amorphous Ga-Zn oxide (Ga:Zn = 5:1), O atom (bonded to 3 Ga; 2.85 Å from the defect) at an O vacancy holding two H (charge +2; as one H on metal and a hydroxyl; the missing O was bonded to 3 Ga; nearest metals Ga at 1.8 Å, Ga at 1.9 Å, Ga at 2.2 Å, Ga at 3.4 Å and Ga at 3.7 Å)
functional: HSE06 on r2SCAN geometries
remark: such values missed their lab check; a learned potential made the glass
¹⁷O C_Q: 5.02 MHz

a-SiO2 with an OH site density of 4.1 sites/nm², reaction O-H* + Ru(cymene)(chd) → O-Ru(chd)(cymene·H)* (Ru(cymene)(chd) = (1,3-cyclohexadiene)(p-cymene)ruthenium) at a full inhibitor layer of acetic acid (bound by AcOH + OH* → C2H3O2* + H2O; 3.4 per nm²), less one molecule per cell,, 10 Pa gas pressure, 1.45 nm² cell
functional: transition-state theory on HSE06-D3(BJ)//r2SCAN+rVV10
remark: not checked against measurements; an unconfirmed saddle; one patch of a glass that a learned potential made; the slab has a lower form; with estimated vibrations
decadic logarithm of the rate coefficient in s⁻¹ for reaction out of the adsorbed state at 250 °C: -8.9

RuAl intermetallic (space group Pm-3m, No. 221), off-center substitutional O at the Al site
functional: RPBE
remark: not checked against measurements; it's magnetic in only some functionals
formation energy above that of the most favorable O site, at the Ru-rich extreme where the formation energy of a native defect falls to zero: 1.44 eV
formation energy above that of the most favorable O site, at the Al-rich extreme where the formation energy of a native defect falls to zero: 2.48 eV
ΔEf relative to the most stable O site (midpoint chemical potentials): 1.96 eV

Mg in place of one Si atom 4.1 Å below the Si-terminated NbSi2(10-12) surface
functional: BEEF-vdW on rescaled rev-vdW-DF2 geometries
remark: the same calculation in rev-vdW-DF2 missed its lab check on pure metals
substitution energy E_sub (Mg on the Si site, elemental solid reference states): 1.65 eV

non-crystalline In-Zn oxide of metal composition In:Zn = 1:3, In atom (bonded to 6 O; 3.18 Å from the defect) at an O vacancy holding one H (charge -1; as H on metal; the missing O was bonded to 1 In and 3 Zn; nearest metals Zn at 1.5 Å, Zn at 1.7 Å, Zn at 1.8 Å, Zn at 2.6 Å and Zn at 2.9 Å)
functional: DFT (r2SCAN)
remark: such values missed their lab check, which had only other elements; a learned potential made the glass; metals trap two of the electrons, and in HSE06 such forms are almost never as stable as charge +1
nuclear quadrupole interaction constant C_Q(¹¹⁵In): -119 MHz
asymmetry parameter η of the electric field gradient tensor: 0.77

gas-phase dissociative ionization e⁻ + MoCl3(NEtMe) → MoCl2(NEtMe)⁺ (rearranged) + Cl + 2 e⁻
functional: B2GP-PLYP-D3(BJ)//ωB97X-D3(BJ)
remark: not checked against measurements; spin-contaminated
thermochemical threshold at 0 K: 11.11 eV

gas-phase electron-impact dissociative ionization e + Si(GeH3)Cl3 → Si(GeH3)Cl2⁺ + Cl + 2e
functional: B2GP-PLYP-D3(BJ)//ωB97X-D3(BJ)
remark: not checked against measurements
thermochemical threshold at 0 K: 11.72 eV

H-free amorphous silicon oxycarbide with 9 at.% C (Si42C10O64 model), reaction Si-O + NH3 → Si-NH2 + H-O of one molecule with one Si-O bond, at a typical Si–O–Si linkage of 122°, breaking bond 1.61 Å, target Si bonded to 4 O, leaving O to 2 Si
functional: r2SCAN+rVV10
remark: the glass is a bond-switching model; other bonds change too
ΔE_ZPE for the reaction (starting from the free gas and the empty glass): 0.11 eV

adsorbed CH3I on ε-TaN(10-11) (N termination)
functional: r2SCAN+rVV10//rev-vdW-DF2
remark: the same calculation in rev-vdW-DF2 missed its lab check
binding energy to the surface (negative if bound): -1.64 eV
formation energy relative to CH4(g), HI(g) and H2(g): -0.91 eV

C (space group Fd-3m), Ba on C's site
functional: DFT (r2SCAN)
dNN(Ba–C) at q = -1: 1.99 angstrom
off-center displacement of Ba (charge state -1): 0.20 angstrom
dNN(Ba–C) at q = -2: 2.07 angstrom
off-center displacement of Ba (charge state -2): 0.04 angstrom

gaseous TaClBr, name: bromochlorotantalum
functional: CCSD(T)//ωB97X-D3(BJ)
remark: not checked against measurements; a ground state's spin is unsure
vertical ionization potential: 7.99 eV
IE_ad: 7.74 eV
electron affinity at the fixed neutral geometry: 1.61 eV
EA_ad: 1.63 eV
anion vertical electron detachment energy (VEDE): 1.67 eV

Rh(211) slab with an AlCl adsorbate layer, slab cell with a surface area of 1.07 nm²
functional: rev-vdW-DF2
remark: not checked against measurements; at best metastable in rev-vdW-DF2
average adsorption energy per adsorbate at a coverage of 5.6 nm⁻² (negative if bound): -3.87 eV
average adsorption energy per adsorbate at a coverage of 14.1 nm⁻² (negative if bound): -3.00 eV

gaseous Pt(CO)2(NCMe)⁻, doublet, in loosely held pieces, anion of: (acetonitrile)dicarbonylplatinum
functional: ωB97X-D3(BJ)
Hirshfeld charge on Pt: -0.23 e
Hirshfeld atomic spin population of platinum: 0.17

gas-phase reaction InHMe2 → InHMe + Me
functional: a collision-limit estimate on r2SCAN-D4//PBE0-D3(BJ)
remark: not checked against measurements
log10 of an upper bound on the high-pressure rate constant in s⁻¹ at 200 °C: -8.7
log10 of an upper bound on the high-pressure rate constant in s⁻¹ at 300 °C: -4.0
log10 of an upper bound on the high-pressure rate constant in s⁻¹ at 400 °C: -0.8

Ge–H bond cleavage by F⁻ in the germanium cluster model GeH(GeH3)(OH)–H in aqueous solution, associative attack at 1 molar etchant, with 3 more water molecules included explicitly
functional: ωB97M-V/C-PCM//B3LYP-D4
remark: this method missed its lab check; rough, as its top isn't a saddle; ωB97M-V's barriers for Ge and SiGe are far above those from measured etch rates
overall free-energy barrier ΔG‡ (25 °C, largest climb from the reactants or any earlier minimum): 140.7 kJ mol⁻¹
log10 of the per-bond transition state theory rate in s⁻¹ at 25 °C in 1 M etchant: -11.9

amorphous In-Ga-Zn oxide (In:Ga:Zn = 3:1:1), O atom (neighbours Zn at 1.94 Å (which has 4 O), In at 2.01 Å (5 O), In at 2.10 Å (6 O), Zn at 2.19 Å (4 O); 2.2 Å from the defect) at an O vacancy (charge +2; the missing O was bonded to 2 In, 1 Ga and 1 Zn; nearest metals Zn at 2.1 Å, In at 2.4 Å, Ga at 2.5 Å, In at 2.7 Å and Zn at 3.3 Å)
functional: DFT (r2SCAN)
remark: not checked against measurements; a learned potential made the glass; includes a lasting rearrangement of the glass; without the cell's charged background, about 0.2 eV higher per unit of positive charge; with the core hole its sign may differ
O 1s BE shift (initial state only) vs. mean O BE of the defect-free film: 0.34 eV
initial-state O 1s core-level shift (CLS) from the same atom's binding energy in the pristine structure: 0.67 eV